Calculated properties

hexagonal BiTi6Zn in P-6m2, #187 by r²SCAN => absolute value of the spin moment μ_S at the Ti site (SOC included) 0.56 μ_B, net μ_spin (SOC) 0.41 μB per formula unit
orthorhombic Br4NaNp in Imma, #74 by r2SCAN+U => absolute value of the spin moment μ_S at the Np site (SOC included) 3.63 μ_B
monoclinic Hf2Na3PaSe6 in C2/m, #12 by r²SCAN => absolute value of the spin moment μ_S at the Pa site (SOC included) 0.96 μ_B
tetragonal CrMoO6Sn in P42nm, #102 by r2SCAN+U => absolute value of the spin moment μ_S at the Cr site (SOC included) 2.43 μ_B, absolute value of the spin moment μ_S at the Mo site (SOC included) 0.63 μ_B, net μ_spin (SOC) 4.00 μB per formula unit
monoclinic Ca2IrO6Sr in P21/c, #14 by r²SCAN => absolute value of the spin moment μ_S at the Ir site (SOC included) 1.11 μ_B, absolute value of the spin moment μ_S at the O site (SOC included) 0.15 μ_B
triclinic LiTl2CmCl6 in P-1, #2 by r2SCAN+rVV10 => absolute local spin moment on curium including SOC 6.48 μ_B
monoclinic F5NaU in P21/c, #14 by r2SCAN+U => absolute value of the spin moment μ_S at the U site (SOC included) 1.52 μ_B, net μ_spin (SOC) 1.88 μB per formula unit
KNaPu2Br8 in P2/m by r2SCAN+rVV10 => absolute value of the spin moment μ_S at the Pu site (SOC included) 4.61 μ_B
CeIr2Ge2 in P4/nmm by r²SCAN => absolute value of the spin moment μ_S at the Ce site (SOC included) 0.77 μ_B, net μ_spin (SOC) 0.83 μB per formula unit
Sr3IrO6 in R-3 by r²SCAN => absolute value of the spin moment μ_S at the Ir site (SOC included) 1.13 μ_B, absolute value of the spin moment μ_S at the O site (SOC included) 0.16 μ_B
monoclinic CuFe2Pt2 in C2/m, #12 by r²SCAN => absolute value of the spin moment μ_S at the Fe site (SOC included) 3.21 μ_B, absolute value of the spin moment μ_S at the Pt site (SOC included) 0.36 μ_B, net μ_spin (SOC) 6.98 μB per formula unit
WPt9In2 in P4/mmm by r²SCAN => absolute value of the spin moment μ_S at the W site (SOC included) 0.25 μ_B